Simulation summary

At the r2SCAN+rVV10 level, an isolated slab with 3 metal-atom layers built from bulk P21/c ZrO2 in the (111) orientation (unpassivated) (remark: not checked against measurements; the k-mesh can miss a band edge) shows an E_vac − E_CBM(bulk) averaged over both faces of 3.08 eV.
At the HSE06 on r2SCAN+rVV10 geometries level, an unsupported 4-cation-layer Hf0.5Zr0.5O2 (110) slab cleaved from the tetragonal P42/nmc phase (indexed with a = 3.6 Å, b = 3.6 Å, c = 5.2 Å, alternating Hf/Zr layers, coverage of 2 H2O per 26 Å² surface cell on each side) (remark: not checked against measurements; sensitive to the arrangement of H; the k-mesh can miss a band edge) shows an E_vac − E_CBM(bulk) averaged over both faces of 0.67 eV.
At the HSE06 on r2SCAN+rVV10 geometries level, an isolated slab with 8 metal-atom layers built from bulk P21/c HfO2 in the (-101) orientation (under -3% biaxial strain, clean surfaces) (remark: not checked against measurements; the k-mesh can miss a band edge) shows an E_vac − E_CBM(bulk) averaged over both faces of 2.00 eV.
According to one-shot HSE06 on r2SCAN+rVV10 orbitals and geometries, an unsupported (110) nanosheet of 3 cation layers taken from the Pbcn polymorph of SnO2 (isostructural with α-PbO2) (orientation given in the axes of a 4.7 × 5.7 × 5.2 Å cell, both faces clean) (remark: not checked against measurements; a one-shot gap may be too wide; the k-mesh can miss a band edge) has an E_vac − E_CBM(bulk) averaged over both faces of 5.60 eV.
According to one-shot HSE06 on r2SCAN+rVV10 orbitals and geometries, an isolated slab of 10 cation layers cleaved from bulk rutile TiO2 (P42/mnm) along the (001) plane (under -2% biaxial strain, clean surfaces) (remark: not checked against measurements; one-shot gaps come out too wide in this compound; the k-mesh can miss a band edge) has an E_vac − E_CBM at the surface with the higher vacuum level of 2.88 eV, an EEA on the low-vacuum-level side of the slab of 2.87 eV and a calculated band gap Eg (counting any surface states) of 4.21 eV.